Computed values

Tl2TeCl2Br4(001) [C2/m], thickness t = 12.1 Å; r2SCAN+rVV10; surface energy γ: 0.16 J/m2
strontium palladium telluride (SrPdTe) [Fdd2]; MACE-MPA-0 (machine-learned potential); atomic volume: 28.2 Å3/atom
Zn5Se4Te [Cm], Fe substituting for Zn (next to 3 Se and 1 Te), 1 in 15; DFT (LDA) (remark: doubtful: it includes the strain energy of another functional's geometry); substitution energy: 1.98 eV
cadmium bismuth antimonide (CdBiSb) [P3m1], (11-20) facet, thickness t = 6.4 Å; DFT (PBEsol); mean nearest-neighbour distance: 2.883 angstrom; z_max − z_min of the slab's atomic positions: 4.769 angstrom; shortest nearest-neighbor distance: 2.819 angstrom
tantalum titanium vanadium carbide (Ta3Ti2V2C7) [R-3m]; DFT (PBEsol); bulk modulus B0: 311 GPa
YAgSSe [P21]; DFT (r2SCAN); average distance between Se and its 5 nearest neighbours: 2.802 angstrom
In-Au-Sn-Bi compound In4Au3SnBi [P3m1], In-site Ga (site 4 of 4), on 1 of 16 sublattice sites; DFT (r2SCAN); density of states N(E) averaged over approximately EF ± 0.4 eV: 0.340 states/eV per atom
Sc-Pd-In compound ScPdIn2, (001) surface slab, ≈11-Å-thick layer with the outermost In substituted by Al, indices in the ordered crystal's lattice basis; DFT (PBEsol); calculated Eg: 0.00 eV
manganese aluminum germanide (MnAl2Ge) [Cmcm], (001) facet, thickness t = 15.7 Å; DFT (PBEsol); surface energy γ: 1.66 J/m2
MgGa5AlN2P5 [P1], intermediate pair; hybrid DFT (HSE06); calculated energy of the lowest unoccupied state relative to the highest occupied state: 0.000 eV
Ba-Sr-Zn-Al compound BaSrZnAl [R3m], (11-20) facet, thickness t = 6.7 Å; HSE12; work function: 2.88 eV
LiVN2 [I-42d]; DFT (r2SCAN); calculated max. energy gap near EF: 1.651 eV; calculated energy of the lowest unoccupied state relative to the highest occupied state: 1.651 eV
RhTeBr [P3m1], sheet, 4 layers; r2SCAN+D3(BJ) (remark: doubtful); work function: 3.98 eV
barium indium germanide (BaInGe) [P3m1], (11-20) facet, thickness t = 11.4 Å; DFT (PBEsol); surface energy γ: 0.67 J/m2
SnIrPtO6 [Cm]; r2SCAN+D3(BJ); density of states N(E) averaged over approximately EF ± 0.4 eV: 0.322 states/eV per atom; spin polarization P close to the Fermi level: -41.64 %; maximum spin magnetic moment on a single atom: 0.660 μ_B; ΔH_mix relative to SnPt2O6 (C2/m) and SnIr2O6 (C2/m): 4.070 meV atom⁻¹
wurtzite-stannite Li2CdGeS4(110), thickness t = 10.2 Å; DFT (PBEsol); calculated Eg: 2.59 eV; vs expt.: bulk Li2CdGeS4 (Pmn21): band gap = 3.15 eV